DFT results

Calculations on monoclinic PdSi<sub>2</sub>Y<sub>2</sub> (space group C2/m, no. 12) with DFT-r2SCAN yield a ρλ product along the least favorable axis of 39.4 ×10⁻¹⁶ Ω m² and a spin polarisation of the current of 10 %.

Calculations on hexagonal In<sub>3</sub>Mg<sub>3</sub>PdRh<sub>2</sub> (space group P-62m, no. 189) with DFT-r2SCAN yield a shortest Mg–Pd bond length of 2.66 angstrom, a shortest Mg–Rh bond length of 2.76 angstrom and a shortest Rh–In bond length of 2.85 angstrom.

Calculations on MnFe3(PO4)4 (space group Pc) with r2SCAN+U yield an energy above the ground-state hull of 7 meV/atom and a theoretical density of 3.63 g/cm3.

Calculations on tetragonal CoNiZn<sub>2</sub> (space group I4/mmm, no. 139) with DFT-r2SCAN yield a shortest Co–Zn bond length of 2.52 angstrom and a shortest Ni–Zn bond length of 2.52 angstrom.

Calculations on monoclinic CoK<sub>2</sub>Pt<sub>2</sub>S<sub>4</sub> (space group C2/m, no. 12) with DFT-r2SCAN yield an energy above the ground-state hull of 38 meV/atom, a crystal binding energy relative to isolated atoms of 4.11 eV atom⁻¹, a theoretical density of 5.20 g/cm3 and a spin-orbit-corrected formation energy per atom of -0.808 eV atom⁻¹.

Calculations on Ag2SeS (space group Cm) with DFT-HSE06 yield a computed E<sub>g</sub> of 0.00 eV.

With r2SCAN shifted to the HSE06 gap, we obtain for monoclinic BaErN<sub>4</sub>Re (space group P2<sub>1</sub>/m, no. 11) (remark: 4f levels left out) an energy at which direct absorption first reaches 1 per micrometre of 3.58 eV, a computed absorption onset energy minus bandgap of 0.42 eV, an energy at which direct absorption first reaches 10 per micrometre of 3.92 eV, an α at 589 nm (direct transitions only) of 0.00 per μm and a photovoltaic efficiency limit of a 0.5 μm film from direct optical transitions of 1.1 %.

Calculations on orthorhombic Pd<sub>3</sub>SnY<sub>4</sub> (space group Pmm2, no. 25) with DFT-r2SCAN yield an Y 4d partial density of states at the Fermi level per eV per Y atom of 0.96, a Pd 4d partial density of states at the Fermi level per eV per Pd atom of 0.11, a Sn 5s partial density of states at the Fermi level per eV per Sn atom of 0.030 and a Sn 5p partial density of states at the Fermi level per eV per Sn atom of 0.56.

With DFT-r2SCAN, we obtain for hexagonal Co<sub>3</sub>FeMo<sub>2</sub> (space group P6<sub>3</sub>/mmc, no. 194) an EFG V<sub>zz</sub> (Co) of 3.50 ×10²¹ V/m², a η<sub>Q</sub>(Co) of 0.93, a magnitude of the Co quadrupole coupling constant of 35.6 MHz and a highest ν<sub>NQR</sub>(Co) of 6.91 MHz.

Calculations on monoclinic Al<sub>2</sub>Au<sub>4</sub>La<sub>3</sub> (space group C2/m, no. 12) with DFT-r2SCAN yield a C<sub>abs</sub>/V of a small sphere in water (400–700 nm) of 25 μm²/μm³ and a C<sub>abs</sub>/V of a small sphere in water (700–1350 nm) of 5.4 μm²/μm³.

Calculations on Cs2PoBr2Cl4 (space group I4/mmm) with r2SCAN+rVV10 yield a ΔH<sub>f</sub> of -1.57 eV atom⁻¹.

Calculations on monoclinic C<sub>3</sub>S<sub>3</sub>Ti<sub>4</sub>Zr<sub>2</sub> (space group C2/c, no. 15) with DFT-r2SCAN yield a computed E<sub>g</sub> of 0.00 eV.

With r2SCAN+U, we obtain for triclinic Mg<sub>3</sub>O<sub>24</sub>P<sub>6</sub>Ti<sub>4</sub> (space group P-1, no. 2) a Ti 3d orbital occupancy per atom of 2.1, a mean energy of the filled titanium 3d states measured from the valence band edge of -3.34 eV, a P 3p orbital occupancy per atom of 1.0, a mean energy of the filled phosphorus 3p states measured from the valence band edge of -7.53 eV, an O 2p orbital occupancy per atom of 5.1 and a mean energy of the filled oxygen 2p states measured from the valence band edge of -5.23 eV.

Calculations on RbTiIO6 (space group P312) with DFT-r2SCAN yield a shortest I–O bond length of 1.89 angstrom, a shortest Ti–O bond length of 1.97 angstrom and a shortest Rb–O bond length of 2.90 angstrom.

Calculations on AgAl (space group P4/nmm) with DFT-r2SCAN yield an Ag 4d orbital occupancy per atom of 9.7, an occupied Ag 4d band center relative to the Fermi level of -6.05 eV, an Al 3p orbital occupancy per atom of 2.4 and an occupied Al 3p band center relative to the Fermi level of -4.29 eV.

With DFT-r2SCAN, we obtain for rhombohedral Ta<sub>7</sub>W (space group R-3m, no. 166) an ε<sub>2</sub> at 0.5 eV excluding the intraband (Drude) term of 40, an ε<sub>2</sub> at 0.75 eV excluding the intraband (Drude) term of 13, an ε<sub>2</sub> at 1 eV excluding the intraband (Drude) term of 7.6, an ε<sub>2</sub> at 1.25 eV excluding the intraband (Drude) term of 7.2, an ε<sub>2</sub> at 1.5 eV excluding the intraband (Drude) term of 7.6 and an ε<sub>2</sub> at 2 eV excluding the intraband (Drude) term of 9.2.

Calculations on orthorhombic AuCu<sub>2</sub>Pt (space group Pmmm, no. 47) with DFT-r2SCAN yield an EFG V<sub>zz</sub> (Cu) of -0.85 ×10²¹ V/m², a η<sub>Q</sub>(Cu) of 0.62, a magnitude of the Cu quadrupole coupling constant of 4.53 MHz and a highest ν<sub>NQR</sub>(Cu) of 2.40 MHz.

Calculations on hexagonal AuBi<sub>2</sub>Sn<sub>3</sub>Sr<sub>3</sub> (space group P-62m, no. 189) with r2SCAN+rVV10 yield an average net Bader charge per Sr atom of 1.38 e, an average net Bader charge per Au atom of -1.08 e, an average net Bader charge per Sn atom of -0.24 e and an average net Bader charge per Bi atom of -1.16 e.

Calculations on rhombohedral barium hexafluorogermanate (space group R-3, no. 148) with DFT-r2SCAN yield a F 2p orbital occupancy per atom of 5.7 and a mean energy of the filled fluorine 2p states measured from the valence band edge of -1.61 eV.

With DFT-r2SCAN, we obtain for orthorhombic Hf<sub>2</sub>InPd<sub>3</sub> (space group Cmmm, no. 65) a real part of the dielectric function at 633 nm of -3.5 and a dielectric loss factor ε″ at 633 nm wavelength of 12.

Calculations on trigonal F<sub>6</sub>PdSn (space group P-31c, no. 163) with r2SCAN shifted to the HSE06 gap yield an energy at which direct absorption first reaches 1 per micrometre of 4.26 eV, a computed absorption onset energy minus bandgap of 0.08 eV, an energy at which direct absorption first reaches 10 per micrometre of 4.35 eV, an α at 589 nm (direct transitions only) of 0.00 per μm and a photovoltaic efficiency limit of a 0.5 μm film from direct optical transitions of 0.0 %.

With r2SCAN + spin-orbit coupling, we obtain for tetragonal Br<sub>8</sub>CsIn<sub>2</sub>Tl (space group I-4, no. 82) a r2SCAN+SOC band gap of 3.30 eV.

With r2SCAN+rVV10, we obtain for In5As3Se3 (space group Pmm2) an In 5s orbital occupancy per atom of 1.0, a mean energy of the filled indium 5s states measured from the valence band edge of -6.10 eV, an In 5p orbital occupancy per atom of 1.6, an As 4s orbital occupancy per atom of 1.5, a mean energy of the filled arsenic 4s states measured from the valence band edge of -10.83 eV and an As 4p orbital occupancy per atom of 3.8.

With r2SCAN + spin-orbit coupling, we obtain for BaY2Se4 (space group Pnma) a spin-splitting energy ΔE (VB) of 0.00 meV, a VB spin-splitting coefficient α of 0.00 eV Å, a spin splitting Δ<sub>CB</sub> of 0.00 meV and a SOC-induced spin-splitting parameter α (conduction band) of 0.00 eV Å.